Simulation summary

1. monoclinic Ga₂O₃, complex of H in an interstitial position and an O self-interstitial (Hᵢ–Oᵢ), spin magnetic moments of 1 and 0 μB in charge states 0 and -1, respectively, metastable in charge state -1: HSE06 hybrid DFT (remark: one charge is never the lowest (negative U)) acceptor ionization energy (0/-1) 2.45 eV, E_CBM - E(0/-1) 1.76 eV
2. an extra Al atom in amorphous GeSe2, mean over cells' lowest sites: r2SCAN meta-GGA (remark: not checked against measurements; a learned potential made the glass; the guest binds to a flaw of the glass in some cells; a charge between them is left out, as it didn't stay on the guest; inside a band) E(+3/+1) - E_VBM -0.47 eV
3. ordered In₀.₂₅Al₀.₇₅P (P4̄3m), substitutional K on the In site (KIn), atomically ordered alloy: DD-RSH-CAM E(-1/-2) - E_VBM 1.52 eV, E_CBM - E(-1/-2) 1.03 eV
4. interstitial W in amorphous Si₃N₄, most stable site in each amorphous cell, cell-averaged: PBEsol on r²SCAN geometries (remark: not checked against measurements; a learned potential made the glass; the guest binds to a flaw of the glass in some cells) E(+3/+2) - E_VBM 0.32 eV, E(+2/+1) - E_VBM 1.14 eV, E(+1/0) - E_VBM 1.25 eV
5. GaAlSb2 (P-4m2), Re on Ga's site, an ordered alloy: r²SCAN+rVV10 with HSE06 band edges (remark: spin-orbit coupling matters here, and is left out; less sure for a partly filled d or f shell) E(+1/0) - E_VBM 0.23 eV, donor ionization energy (+1/0) 0.86 eV
6. an extra Ni atom in amorphous GeO2, mean over cells' lowest sites: r²SCAN+rVV10 on r²SCAN geometries (remark: not checked against measurements; a learned potential made the glass; charge or spin leaves the guest in some cells; an electronic state is unsure; inside a band) E(+3/+2) - E_VBM -0.75 eV
7. A-type La₂O₃, substitutional C on the O site (CO), spin magnetic moments of 0 and 1 μB in charge states +6 and +5, respectively, metastable in charge state +6: HISS (remark: one charge is never the lowest (negative U); an unsure charge correction; this method missed its lab check) E(+6/+5) - E_VBM 3.40 eV, E_CBM - E(+6/+5) 2.49 eV
8. ordered AlSb₀.₅As₀.₅ (P4̄m2), W in an interstitial position (Wᵢ), atomically ordered alloy: G₀W₀@r²SCAN + r²SCAN+rVV10 relaxation energies (remark: a lower state may be missing; spin-orbit coupling matters here, and is left out; less sure for a partly filled d or f shell; not converged with the cell's size; not checked against measurements) E(+1/0) - E_VBM 1.03 eV
9. InGaZnO₄ (P2/m), complex of substitutional Hf on the In site and an O self-interstitial (Hf_In–Oᵢ), cation-ordered structure, In site coordinated by 6 O, average distance 2.19 Å, total magnetic moment 1 μB for q = 0 and 0 μB for q = -1: HISS (remark: one charge is never the lowest (negative U); this method missed its lab check) acceptor ionization energy (0/-1) 2.81 eV, E_CBM - E(0/-1) 1.23 eV
10. ordered In₀.₁₂₅Al₀.₈₇₅N (Cm), Pt in an interstitial position (Ptᵢ), atomically ordered alloy: HSE06 hybrid DFT (remark: a lower state may be missing; spin-orbit coupling matters here, and is left out; less sure for a partly filled d or f shell; the host's gap may be too narrow; this method missed its lab check) E(+4/+2) - E_VBM 0.57 eV, E_CBM - E(+4/+2) 3.97 eV, E(+2/+1) - E_VBM 0.95 eV, E_CBM - E(+2/+1) 3.59 eV, E(+1/0) - E_VBM 1.33 eV, donor ionization energy (+1/0) 3.21 eV
11. baddeleyite-type HfO₂, complex of substitutional Al on the Hf site and substitutional Al on the Hf site (AlHf–AlHf), spin magnetic moments of 0 and 1 μB in charge states 0 and -1, respectively, metastable in charge state -1: HISS (remark: one charge is never the lowest (negative U); this method missed its lab check) acceptor ionization energy (0/-1) 2.99 eV, E_CBM - E(0/-1) 3.59 eV
12. bixbyite In₂O₃, F in an interstitial position (Fᵢ): r²SCAN with HSE06 band edges (remark: a lower state may be missing; the guest may have taken a host atom's site; the host's gap may be too narrow; the carriers probably lie mostly on the host's atoms) E(+1/-1) - E_VBM 1.29 eV, E_CBM - E(+1/-1) 1.31 eV
13. wurtzite GaN, complex of substitutional Li on the Ga site and substitutional Sn on the Ga site (LiGa–SnGa), most stable geometry for each charge state: DD-r²SCAN (remark: the spin is unsure; not checked against measurements) E(+1/0) - E_VBM 0.57 eV, d(ET − EV)/dp, +1/0 level -9 meV/GPa, pressure coefficient of EC − ε(+1/0) 47 meV/GPa
14. an extra W atom in phosphosilicate glass with one P to eight Si, mean over cells' lowest sites: PBEsol on r²SCAN geometries (remark: not checked against measurements; the glass is a bond-switching model) E(+2/+1) - E_VBM 0.93 eV, E(+1/0) - E_VBM 1.64 eV
15. Aurivillius-phase SrBi2Ta2O9 (Cmc21), Al on Sr's site: r²SCAN with HSE06 band edges + a hydrogenic model with r²SCAN's band mass (remark: the host's gap is unsure; this method missed its lab check) E(+1/0) - E_VBM 3.77 eV, donor ionization energy (+1/0) 0.00 eV
16. β-Si3N4 (P63/m), P on Si's site next to interstitial O, net spin 0 μB at charge +1 and 1 μB at charge 0, in a metastable form at charge 0: r2SCAN meta-GGA (remark: the pair isn't bound at some charges; this method missed its lab check) E(+1/0) - E_VBM 3.35 eV, donor ionization energy (+1/0) 1.64 eV
17. wurtzite AlN (P6₃mc), substitutional Mn on the Al site (MnAl), spin-polarized, total moment 2 μB at charge state +2 and 3 μB at charge state +1: HSE06 hybrid DFT E(+2/+1) - E_VBM 0.72 eV, E_CBM - E(+2/+1) 4.87 eV
18. ordered ZnSe₀.₂₅S₀.₇₅ (P4̄3m), Pd in an interstitial position (Pdᵢ), atomically ordered alloy: HSE06 hybrid DFT (remark: a lower state may be missing; less sure for a partly filled d or f shell; a charge may not be stable; the host's gap may be too narrow; this method missed its lab check) E(+2/+1) - E_VBM 0.13 eV, E_CBM - E(+2/+1) 2.90 eV
19. wurtzite ZnO (P63mc), Pt on Zn's site, net spin 0 μB at charge 0 and 1 μB at charge -1, in a metastable form at charge 0: r2SCAN meta-GGA (remark: one charge would lose its carrier to a band; this method missed its lab check) acceptor ionization energy (0/-1) 1.27 eV, E_CBM - E(0/-1) -0.01 eV
20. an extra Rh atom in amorphous TeO2, mean over cells' lowest sites: PBEsol on r²SCAN geometries (remark: not checked against measurements; a learned potential made the glass) E(+3/+1) - E_VBM 0.99 eV, E(+1/-1) - E_VBM 1.36 eV
21. monoclinic ZrO₂ (P2₁/c), Zr self-interstitial (Zrᵢ), spin-polarized, total moment 1 μB at charge state +3 and 0 μB at charge state +2: r2SCAN meta-GGA (remark: this method missed its lab check) E(+3/+2) - E_VBM 2.85 eV, E_CBM - E(+3/+2) 1.30 eV
22. rutile (TiO₂), substitutional Ru on the Ti site (RuTi), spin-polarized, total moment 2 μB at charge state +2 and 3 μB at charge state +1: HISS (remark: depends on the cell's size; the host itself traps this carrier about as well; this method missed its lab check) E(+2/+1) - E_VBM 0.51 eV, E_CBM - E(+2/+1) 3.65 eV
23. zinc-blende CdS, substitutional K on the Cd site (KCd): DD-RSH-CAM (remark: this method missed its lab check) E(+2/+1) - E_VBM 0.43 eV, E_CBM - E(+2/+1) 2.25 eV, E(+1/-1) - E_VBM 0.84 eV, E_CBM - E(+1/-1) 1.84 eV
24. interstitial ruthenium within the layer of free-standing single-layer 2H-MoS₂: rev-vdW-DF2 (remark: the same atoms are lower as another defect; such values missed their lab check) E(+1/0) - E_VBM 0.17 eV, donor ionization energy (+1/0) 1.55 eV, vacuum-aligned ε(+1/0) -5.99 eV, acceptor ionization energy (0/-1) 2.08 eV, E_CBM - E(0/-1) -0.35 eV, vacuum-aligned ε(0/-1) -4.08 eV